Calculated properties

formula & symmetry & case & theory & remark & result & lab value \\
\hline
Ca2CoZnO6 & C2/m & at the lattice parameters of Ca2IrZnO6 & DFT (LDA) & - & density of states within about 0.2 eV of the Fermi energy 0.575 states/eV per atom; spin polarization ratio near the Fermi energy -93.82 %; largest on-site spin moment 1.430 μB & - \\
SrCaFePbO6 & F-43m & - & DFT-r2SCAN & - & density of states within about 0.2 eV of the Fermi energy 0.111 states/eV per atom; spin polarization ratio near the Fermi energy 87.53 %; largest on-site spin moment 3.427 μB & - \\
rock-salt CoO & Fm-3m & -0.8% biaxial strain in the (110) plane & SOGGA & not the ground state & density of states within about 0.2 eV of the Fermi energy 1.929 states/eV per atom; mean Fermi velocity ⟨vF⟩ 1.364 10⁵ m/s; spin polarization ratio near the Fermi energy -70.16 %; largest on-site spin moment 2.403 μB; E_strain -0.756 meV atom⁻¹; mean in-plane stress σ∥ (positive = tensile) 1.044 GPa & unstrained CoO (Fm-3m): ordered moment 3.8 μB (for Co, bulk) \\
Nb6C & P-31m & at the lattice parameters of Zr6C & DFT-r2SCAN & - & density of states within about 0.2 eV of the Fermi energy 1.165 states/eV per atom & - \\
YFeGa5 & P4/mmm & - & DFT-r2SCAN & - & density of states within about 0.2 eV of the Fermi energy 0.421 states/eV per atom & - \\
MgZr3C & Pm-3m & - & MS-PBEl & - & density of states within about 0.2 eV of the Fermi energy 0.510 states/eV per atom & - \\
Fe4CoNi2 & Fmm2 & - & DFT-r2SCAN & - & density of states within about 0.2 eV of the Fermi energy 0.653 states/eV per atom; spin polarization ratio near the Fermi energy -58.56 %; largest on-site spin moment 2.913 μB & - \\
Ga5N4P & I-4m2 & - & SG4 & - & density of states within about 0.2 eV of the Fermi energy 0.051 states/eV per atom & - \\
Cu2TlSe2 & I4/mmm & - & DFT-PBEsol & - & density of states within about 0.2 eV of the Fermi energy 0.449 states/eV per atom & - \\
CoNi2Ge4 & C2/m & - & optPBE-vdW & - & density of states within about 0.2 eV of the Fermi energy 0.381 states/eV per atom & - \\
Nb2C & P-3m1 & +3.6% shear strain between [1-100] and [11-20] & r2SCAN+rVV10 & - & density of states within about 0.2 eV of the Fermi energy 0.330 states/eV per atom; mean Fermi velocity ⟨vF⟩ 3.261 10⁵ m/s & - \\
Hf2MoPb & P4/mmm & - & DFT (LDA) & - & density of states within about 0.2 eV of the Fermi energy 0.486 states/eV per atom; mean Fermi velocity ⟨vF⟩ 4.421 10⁵ m/s & - \\
BaRhIrSn2 & I-4m2 & biaxial ε∥ = +2.4%, (100) plane & optB88-vdW & - & density of states within about 0.2 eV of the Fermi energy 0.418 states/eV per atom & - \\
Sc4PdPt2Ga & R-3m & +1.5% uniaxial deformation along [0001] & DFT-r2SCAN & - & density of states within about 0.2 eV of the Fermi energy 0.518 states/eV per atom; E_strain 1.759 meV atom⁻¹; applied uniaxial stress (σ > 0 for tension) 2.103 GPa & - \\
Sc3Co2Al4 & P-6 & magnetic ordering: ferromagnetic & PBEsol+SOC & - & density of states within about 0.2 eV of the Fermi energy 0.676 states/eV per atom; largest on-site spin moment 0.505 μB; maximum magnitude of the site-projected orbital moment 0.016 μB & - \\
Mn5Ru & Amm2 & - & DFT-r2SCAN & - & density of states within about 0.2 eV of the Fermi energy 1.206 states/eV per atom & - \\
LaCuAl4Ge2 & R-3m & - & DFT-HSE06 & - & density of states within about 0.2 eV of the Fermi energy 0.156 states/eV per atom & - \\
SnCd2STe2 & P-3m1 & at the lattice parameters of SnGe2STe2 & mBEEF & - & density of states within about 0.2 eV of the Fermi energy 0.151 states/eV per atom & - \\
Sc2AlB2N5 & R3m & at 1.5 GPa & SCAN & - & density of states within about 0.2 eV of the Fermi energy 0.410 states/eV per atom & - \\
Rh5Ge & C2/m & at 9 GPa & vdW-DF3-opt2 & - & density of states within about 0.2 eV of the Fermi energy 1.120 states/eV per atom & - \\
ScNbMnFe & P42/mmc & biaxial ε∥ = +4.5%, (001) plane & PBEsol+SOC & - & density of states within about 0.2 eV of the Fermi energy 0.926 states/eV per atom; largest on-site spin moment 0.637 μB; maximum magnitude of the site-projected orbital moment 0.020 μB & - \\
RuCuP & F-43m & at the lattice parameters of RuPtP & WC & - & density of states within about 0.2 eV of the Fermi energy 0.550 states/eV per atom; mean Fermi velocity ⟨vF⟩ 5.718 10⁵ m/s & - \\
Rh5Cu3 & Cmmm & at the lattice parameters of Pt5Cu3 & PBEsol+SOC & - & density of states within about 0.2 eV of the Fermi energy 1.576 states/eV per atom & - \\
Pt2Al3 & P-3m1 & - & rMS-RPBEl & - & density of states within about 0.2 eV of the Fermi energy 0.174 states/eV per atom & - \\